{"formula": "NaZnAs", "sg": "P4/nmm", "case": "(001) surface, against: CdTe", "xc": "band alignment (HSE06, as a correction to r2SCAN+rVV10)", "ΔEc relative to CdTe (HSE06, most stable surface) [eV]": 2.81, "hybrid-functional (HSE06) hole barrier ΔEv from CdTe for the most stable surface [eV]": -3.08, "lowest carrier injection barrier from CdTe calculated with the HSE06 hybrid functional [eV]": -3.08}